MACE-MPA-0 (machine-learned potential) gives GaB$_{2}$AsSb$_{2}$ in #156 (remark: doubtful: it relaxed to a cell whose proportions differ from the given one's by over 8%) a formation energy of 0.26 eV/atom.